{"formula": "Tl4CuAg3S4", "sg": "I-42m", "xc": "WC", "remark": "doubtful: it includes the strain energy of another functional's geometry", "energy of mixing from TlCuS and TlAgS in the P4/nmm structure [meV/atom]": 13.96}